DFT results

formula  symmetry  system  theory  remark  result
elementary step HCOOH* → CHOH* + O* on CH2CHCH2-covered Ir(111) with 2.9 preadsorbed CH2CHCH2 per nm²  -  lateral cell area: 1.03 nm²  r²SCAN+rVV10//rev-vdW-DF2  the same calculation in rev-vdW-DF2 missed its lab check on clean surfaces' barriers  activation energy from the adsorbed reactant 0.94 eV; Ea of the reverse step, with the products adsorbed apart as the reference 0.74 eV; ΔETS relative to the clean surface (gas-phase reference for both) 0.10 eV
a-Ga2O3  -  O atom (bonded to 4 Ga at 1.91 to 2.23 Å), quenched, defect-free, sample ID 8  r²SCAN with semicore states  such values missed their lab check; a learned potential made the glass  ¹⁷O C_Q 2.24 MHz
surface reaction Zr(CH3O)(CH3)(a) → Zr(CH3)(a) + CH3O(a) on ZrSi2(021) terminated by Si (cell with c < a < b)  -  -  RPBE//rev-vdW-DF2  this method puts whole depositions too far uphill  ΔEr (each adsorbed species calculated separately) 0.17 eV
Ta(110) (clean surface)  -  ordered monolayer of the carboxylic acid C7H6O2 (R-COOH → RCOO* + ½ H2, R = phenyl), surface density 3.72 molecules per nm², 2 in each cell  rev-vdW-DF2  this kind of calculation missed its lab check; a carboxylate has bent over, and binds through its carbon too  monolayer height, measured from the uncoated surface's highest atom to the molecules' highest atom with H omitted 5.7 Å
an intermediate of the gas-phase ligand exchange Nb(CH3)Cl4 + Al(CH3)3 → Nb(CH3)2Cl3 + Al(CH3)2Cl  -  singlet, with both the old and the new bonds  PW6B95-D3(BJ)//ωB97X-D3(BJ)  not checked against measurements  ΔH(298 K) relative to separated reactants -54.6 kJ mol⁻¹
pristine bixbyite-type In2O3(111)  -  surface O atom (bonded to O and 2 In; 1.2 Å below the adsorbate-free surface's top heavy atom) beside reacted F2 (split into 2 × F (on In)), adsorbate coverage of 0.56 per nm²  r²SCAN ΔSCF on r²SCAN+rVV10 geometries  its lab check passed, but had no case like this; other products may be lower; less sure, as electrons probably drifted into a level that the hole pulls down  O 1s core-level binding energy (CLBE, from the surface's pre-adsorption vacuum level, aligned to one measured peak) 537.45 eV; EB(O 1s) − EB(substrate O 1s) 2.51 eV; O 1s XPS shift due to final-state effects, measured from the substrate's own peak 0.45 eV
amorphous indium zinc oxide with an atomic In:Zn ratio of 2:1  -  O atom (bonded to 4 In; 2.59 Å from the defect) at an O vacancy with one H 4.4 Å away (charge -1; as H on metal; the missing O was bonded to 2 In and 2 Zn; the metals nearest to the vacant site are In at 1.8 Å, In at 2.0 Å, Zn at 2.2 Å, Zn at 3.2 Å and In at 3.5 Å)  DFT (r2SCAN)  such values missed their lab check; a learned potential made the glass; the structure isn't a minimum in HSE06; it may ionize in a larger cell; metals trap two of the electrons, and in HSE06 such forms are almost never as stable as charge +1  ¹⁷O C_Q -1.31 MHz; electric field gradient asymmetry parameter 0.75
Cl adatom on F-precovered, Si-terminated TaSi2(10-12) (15.7 F/nm²)  -  lateral cell area: 1.53 nm²  optB88-vdW//rev-vdW-DF2  the same calculation in rev-vdW-DF2 missed its lab check on clean surfaces; the surface itself rearranges; the layer rearranges into a lower form than its reference; the search may have missed a lower arrangement of the layer; may include a further rebuilding of the surface  Ead (negative = bound) -2.71 eV; change in adsorption energy relative to the clean surface (positive = weaker binding) 0.86 eV
Pd_4 cluster on TiN(111) with O at 100% of the next-layer N sites  -  lowest-energy structure found, unreacted with the surface  DFT (PBEsol)  the same calculation in r2SCAN+rVV10 missed its lab check; an idealized termination  energy gain per atom on clustering of isolated adatoms (positive if clustering is favourable) 0.70 eV; E_detach (one atom to an isolated adatom) 1.80 eV; E/atom above the bulk metal 1.97 eV; E_bind per atom, free-atom reference (positive = stable) 2.48 eV; energy cost of dividing into two surface-bound clusters with 2 and 2 atoms 2.25 eV
cubic nickel monoaluminide  Pm-3m  vacancy-assisted hafnium migration, Hf substituting for Ni together with an Ni vacancy as the initial state, whose lowest-energy solute-vacancy complex places Hf on an Al site  DFT (r2SCAN)  -  magnetic moment of Hf at the transition state 0 Bohr magnetons; relaxation volume at the saddle point 18.2 Å^3; d_min(Hf-Ni) at the TS 2.40 Å; d_min(Hf-Al) at the TS 2.73 Å
cubic molybdenum  Im-3m  Ti_Mo–Cl_Mo defect pair, 108-site cell, d_pair = 4.15 Å, site-to-site distance 4.46 Å, 2 host neighbors in common  DFT (r2SCAN)  this method missed its lab check on indium's pairs in Cu and Ag  binding energy (positive for attraction) 0.014 eV
amorphous gallium zinc oxide with an atomic Ga:Zn ratio of 1:5  -  O atom (bonded to 2 Ga and 1 Zn; 3.14 Å from the defect) at an O vacancy (charge +2; the missing O was bonded to 1 Ga and 3 Zn; nearest metals Ga at 2.0 Å, Zn at 2.1 Å, Zn at 2.6 Å, Zn at 2.7 Å and Ga at 3.2 Å)  DFT (r2SCAN)  such values missed their lab check; a learned potential made the glass  ¹⁷O C_Q 4.74 MHz; electric field gradient asymmetry parameter 0.40
an O vacancy holding one H in amorphous In-Ga-Mg oxide (In:Ga:Mg = 1:1:1)  -  -  HSE06 (relaxed in HSE06)  a learned potential made the glass; not checked against measurements; the RPA puts such levels lower in energy; some of its traps are shallow in r2SCAN, and may ionise in a larger cell  site-to-site standard deviation of the +1/-1 thermodynamic transition level 0.29 eV; standard deviation among sites of the charge-state transition level (+1/-1), after any energetically downhill hop in either charge state 0.27 eV
VN  P-6m2  Ga migration by the vacancy mechanism, on N's site, paired with a vacancy of N  optB86b-vdW on r²SCAN geometries  not checked against measurements; a structure wasn't relaxed in its final electronic state; an upper bound; activation energies built on it missed their lab check  migration barrier within the (001) plane 3.15 eV; upper bound on the 3D migration barrier 4.34 eV; highest saddle-point energy for solute jumps, relative to the most stable solute–vacancy pair 1.07 eV
regular Si–Si bond with a single additional N atom, near the SiO2/Si-strained Si0.5Ge0.5(001) interface  -  z = 1.6 Å into Si0.5Ge0.5, with z = 0 at interface 1  DFT (r2SCAN)  one site in one model; its rebonding leaves an atom further out short of a bond; not checked against measurements  E_bind of N (isolated-atom reference, positive = stable against loss of the atom), same charge 0 with and without the atom 5.99 eV; binding energy relative to an isolated N atom with the Fermi level at the conduction band minimum of Si0.5Ge0.5 (positive = bound) 6.38 eV
4H-SiC  P63mc  B on Si's site next to Sc on Si's site, 4H polytype, charge 0, C1 symmetry, atom: the defect's B, with 4 C as neighbours  DFT (r2SCAN)  -  maximum eigenvalue of the atom's 3×3 on-site Hessian block (all other atoms frozen) 25.0 eV/Å²; intermediate principal value of the onsite force-constant tensor Φii (all other atoms clamped) 20.3 eV/Å²; self-force constant along the softest principal axis with the rest of the lattice frozen 11.3 eV/Å²
initially bare tetragonal SrTiO3(001), SrO-ended, after adsorbing 7.4 HBr per nm²  -  1.21 nm² cell  r²SCAN+rVV10  a rebuilt layer, which a real surface needn't reach  ⟨q_Bader⟩ before modification, lifted surface Sr bonded to 5 added Br 1.61 e; Bader charge after modification (mean), lifted surface Sr bonded to 5 added Br 1.60 e; mean bond length before surface treatment for the retained back bonds to oxygen of a lifted surface strontium atom binding 5 added Br 2.756 Å; mean interatomic distance r(Sr–O) in the modified structure for intact back bonds of outward-displaced surface Sr coordinated by 5 added Br 3.358 Å
rutile germanium dioxide  P42/mnm  oxygen-site carbon (C_O), q = -1, S = 1/2, no electron-phonon scattering, defect density 1e20 cm⁻³, orientational average  r²SCAN + T-matrix and Boltzmann transport  this method missed its lab check on dopants that give free carriers; leaves out scattering by the defect's spin or reorientation  lattice thermal conductivity at 300 K with defect scattering from the mass difference only 53.3 W/m-K
AlN(0001), with OH on three in four of the top Al atoms and H2O on the rest  -  surface O atom (bonded to Al, and to B of the adsorbate; level with the adsorbate-free surface's top heavy atom) beside intact adsorbed BCl3, coverage 1.00 per nm²  HSE06 ΔSCF on r²SCAN+rVV10 geometries  its lab check passed, but had no case like this; the slab has an unscreened polarization field; the surface is metastable, as it has a lower form; the slab's own field lowers the top's lines by roughly 0.55 eV against the substrate's; a bond of the surface opens  O 1s core-level binding energy (CLBE, from the surface's pre-adsorption vacuum level, aligned to one measured peak) 535.67 eV
ordered Hf0.5Zr0.5O2  Pc  hafnium-site gallium paired with hafnium-site scandium (Ga_Hf–Sc_Hf), polar o-phase, (001) planes stacked Hf/Zr/Hf/Zr, q = -1, spin state S = 1/2, local symmetry ~C1  hybrid DFT (HSE06)  this charge is never the stable one  net unpaired spin on all gallium atoms combined -0.01 electrons; net unpaired spin on all hafnium atoms combined 0.00 electrons; net unpaired spin on all oxygen atoms combined 1.03 electrons; net unpaired spin on all scandium atoms combined -0.01 electrons; net unpaired spin on all zirconium atoms combined -0.01 electrons
amorphous indium gallium oxide with an atomic In:Ga ratio of 2:1  -  O atom (bonded to 4 In; 2.83 Å from the defect) at an O vacancy (charge +2; the missing O was bonded to 4 In; nearest metals In at 2.2 Å, In at 2.4 Å, In at 2.6 Å, In at 2.7 Å and In at 3.5 Å)  DFT (r2SCAN)  such values missed their lab check; a learned potential made the glass  ¹⁷O C_Q 2.71 MHz; electric field gradient asymmetry parameter 0.66
fluorinated monoclinic ZrO2(001), with 7.5 bridging F per nm²  -  etch step HBr(g) → Br (on 1 Zr) + H (on 1 O) (HBr splitting its H-Br bond, starting over Zr and O), 1.07 nm² slab model  r²SCAN+rVV10  -  ZPE correction to the reaction energy (separated reactants → product) 0.14 eV
the reaction Cu(hfac)(cod)* → Cu(cod)* + hfac* on Al/Cu-terminated θ-CuAl2(101)  -  cod: 1,5-cyclooctadiene, hfac: hexafluoroacetylacetonate  rev-vdW-DF2  it probably has a faster way to split  TS Cu···O distance (bond cleavage) 2.67 Å; imaginary frequency of the transition state (magnitude, rigid slab) 40 1/cm; net adsorbate charge at the transition state from Bader analysis -1.59 e; zero-point energy correction to the forward activation energy -0.02 eV
the reaction Mo(HN(CH3)2)(N(CH3)2)2(NH2)* → Mo(N(CH3)2)2(NH2)* + HN(CH3)2* on Mo/N-terminated β-Mo2N(001)  -  -  r²SCAN+rVV10//rev-vdW-DF2  this method puts whole depositions too far uphill  ΔEr (each adsorbed species calculated separately) -0.32 eV